First-principles data

- ScZrTe(101) [P4/nmm], 10.9 Å film: HSE06 density of states within about 0.2 eV of the Fermi level 0.778 states/eV per atom
- CoNi [P-6m2], (11-20) surface, 7.3 Å film: BEEF-vdW density of states within about 0.2 eV of the Fermi level 1.395 states/eV per atom, spin polarisation near the Fermi level -76.60 %, largest spin moment on one atom 1.910 μB
- Hf₂GaC(112̄0) [R3̄m], 8.1 Å film: rev-vdW-DF2 density of states within about 0.2 eV of the Fermi level 0.573 states/eV per atom
- VPtS₂Se₂ [C2/m], freestanding sheet, 1 layer: r2SCAN+D3(BJ) density of states within about 0.2 eV of the Fermi level 0.244 states/eV per atom, spin polarisation near the Fermi level 71.37 %, largest spin moment on one atom 1.207 μB
- Ba₆PtAs₂ [C2/m]: LDA density of states within about 0.2 eV of the Fermi level 0.671 states/eV per atom
- triuranium silicide(101) [I4/mcm], 4.8 Å film: LDA density of states within about 0.2 eV of the Fermi level 2.956 states/eV per atom
- SrMg₂PtGa, film with its surfaces parallel to the (100) planes, about 9 Å thick, with Si for the outermost Ga: HSE06 (remark: doubtful) density of states within about 0.2 eV of the Fermi level 0.496 states/eV per atom
- MgAg₃Zn₃, film with its surfaces parallel to the (0001) planes, about 9 Å thick (on the ordered crystal's own axes), with Hg for the outermost Ag: PBEsol density of states within about 0.2 eV of the Fermi level 0.329 states/eV per atom
- TiVInC [P6₃mc]: HSE06 density of states within about 0.2 eV of the Fermi level 0.382 states/eV per atom
- AgSnMnTe₃(100) [P2₁/m], 15.1 Å film: HISS density of states within about 0.2 eV of the Fermi level 0.227 states/eV per atom, spin polarisation near the Fermi level 83.55 %, largest spin moment on one atom 4.444 μB
- BaAg2Al [R-3m], (10-10) surface, 7.9 Å film: HSE06 density of states within about 0.2 eV of the Fermi level 0.494 states/eV per atom
- La3Ti2N6 [I4/mmm], (101) surface, 11.6 Å film: LDA density of states within about 0.2 eV of the Fermi level 0.361 states/eV per atom
- MoSi2, (101) film, about 12 Å thick, with Ge for the outermost Si: PBEsol+SOC density of states within about 0.2 eV of the Fermi level 0.489 states/eV per atom
- Mn2Ni4Zn3 [C2/m], (001) surface, 7.4 Å film: PBEsol density of states within about 0.2 eV of the Fermi level 0.664 states/eV per atom, spin polarisation near the Fermi level -20.06 %, largest spin moment on one atom 3.099 μB
- Co6Pd [R-3m]: r²SCAN density of states within about 0.2 eV of the Fermi level 0.756 states/eV per atom, spin polarisation near the Fermi level -63.55 %, largest spin moment on one atom 2.009 μB
- Sc₂CoIn(110) [P4/mmm], 8.9 Å film: PBEsol density of states within about 0.2 eV of the Fermi level 0.823 states/eV per atom, largest spin moment on one atom 0.074 μB